gaseous WSCl4 (name: tetrachlorosulfidotungsten) was studied in G0W0@ωB97X-D3(BJ)//ωB97X-D3(BJ) (remark: not checked against measurements), where its binding energy of occupied level 13 (counted from the highest, with levels of like energy grouped) equals 25.7 eV. Within G0W0@ωB97X-D3(BJ)//ωB97X-D3(BJ), gaseous As(NMe2) (name: (dimethylamido)arsenic) (remark: not checked against measurements; a ground state's spin is unsure) is found to have a binding energy of occupied level 13 (counted from the highest, with levels of like energy grouped) of 17.6 eV, a binding energy of occupied level 14 (counted from the highest, with levels of like energy grouped) of 18.4 eV, a binding energy of occupied level 15 (counted from the highest, with levels of like energy grouped) of 21.0 eV, a binding energy of occupied level 16 (counted from the highest, with levels of like energy grouped) of 21.3 eV, a binding energy of occupied level 17 (counted from the highest, with levels of like energy grouped) of 23.3 eV and a binding energy of occupied level 18 (counted from the highest, with levels of like energy grouped) of 28.0 eV. Within G0W0@ωB97X-D3(BJ)//ωB97X-D3(BJ), gaseous SiMe2(NiPr2) (name: (diisopropylamido)dimethylsilicon) (remark: not checked against measurements) is found to have a binding energy of occupied level 13 (counted from the highest, with levels of like energy grouped) of 14.2 eV, a binding energy of occupied level 14 (counted from the highest, with levels of like energy grouped) of 14.4 eV, a binding energy of occupied level 15 (counted from the highest, with levels of like energy grouped) of 14.9 eV, a binding energy of occupied level 16 (counted from the highest, with levels of like energy grouped) of 15.2 eV, a binding energy of occupied level 17 (counted from the highest, with levels of like energy grouped) of 15.9 eV and a binding energy of occupied level 18 (counted from the highest, with levels of like energy grouped) of 16.6 eV. gaseous Sn(tBu) (name: (tert-butyl)tin) was studied in G0W0@ωB97X-D3(BJ)//ωB97X-D3(BJ) (remark: not checked against measurements), where its binding energy of occupied level 13 (counted from the highest, with levels of like energy grouped) equals 25.1 eV. gaseous Si(vinyl)F2 (name: difluoro(vinyl)silicon) was studied in G0W0@ωB97X-D3(BJ)//ωB97X-D3(BJ) (remark: not checked against measurements), where its binding energy of occupied level 13 (counted from the highest, with levels of like energy grouped) equals 20.2 eV, its binding energy of occupied level 14 (counted from the highest, with levels of like energy grouped) equals 25.0 eV, its binding energy of occupied level 15 (counted from the highest, with levels of like energy grouped) equals 37.1 eV and its binding energy of occupied level 16 (counted from the highest, with levels of like energy grouped) equals 37.6 eV. gaseous Hf(GeH3)(NMe2)3 (name: tris(dimethylamido)(germyl)hafnium) was studied in G0W0@ωB97X-D3(BJ)//ωB97X-D3(BJ) (remark: not checked against measurements), where its binding energy of occupied level 13 (counted from the highest, with levels of like energy grouped) equals 20.0 eV, its binding energy of occupied level 14 (counted from the highest, with levels of like energy grouped) equals 23.0 eV and its binding energy of occupied level 15 (counted from the highest, with levels of like energy grouped) equals 27.2 eV. gaseous WCl5(py) (name: pentachloro(pyridine)tungsten) was studied in G0W0@ωB97X-D3(BJ)//ωB97X-D3(BJ) (remark: not checked against measurements), where its binding energy of occupied level 13 (counted from the highest, with levels of like energy grouped) equals 13.4 eV, its binding energy of occupied level 14 (counted from the highest, with levels of like energy grouped) equals 13.8 eV, its binding energy of occupied level 15 (counted from the highest, with levels of like energy grouped) equals 14.0 eV, its binding energy of occupied level 16 (counted from the highest, with levels of like energy grouped) equals 14.5 eV, its binding energy of occupied level 17 (counted from the highest, with levels of like energy grouped) equals 15.1 eV and its binding energy of occupied level 18 (counted from the highest, with levels of like energy grouped) equals 15.9 eV. Within G0W0@ωB97X-D3(BJ)//ωB97X-D3(BJ), gaseous IrCl2Br2 (name: dibromodichloroiridium) (remark: not checked against measurements; a ground state's spin is unsure) is found to have a binding energy of occupied level 13 (counted from the highest, with levels of like energy grouped) of 13.7 eV, a binding energy of occupied level 14 (counted from the highest, with levels of like energy grouped) of 13.8 eV, a binding energy of occupied level 15 (counted from the highest, with levels of like energy grouped) of 13.9 eV, a binding energy of occupied level 16 (counted from the highest, with levels of like energy grouped) of 13.9 eV, a binding energy of occupied level 17 (counted from the highest, with levels of like energy grouped) of 14.2 eV and a binding energy of occupied level 18 (counted from the highest, with levels of like energy grouped) of 14.6 eV.